Calculated properties

When a Fe_Zr center in baddeleyite (zirconium dioxide) (charge 0, spin 2, about C1 symmetry, nucleus: Zr with 7 O at 2.04 to 2.27 Å, 3.15 Å from the atom with the most spin) is calculated with PBEsol on HSE06 geometries (remark: not checked against measurements; the ground state is unsure), the ⁹¹Zr quadrupole coupling constant C_Q is -21.4 MHz.
We ran DD-PBE0 on HSE06 geometries on a Fe_Hf center in monoclinic HZO [Pc, No. 7] (polar orthorhombic phase, Hf and Zr in alternate (001) planes, charge -1, spin 5/2, about C1 symmetry, nucleus: Zr with 7 O at 2.02 to 2.29 Å, 3.59 Å from the atom with the most spin) (remark: not checked against measurements; the sign means little, as η is near 1) and found that its ⁹¹Zr quadrupole coupling constant C_Q is 21.5 MHz.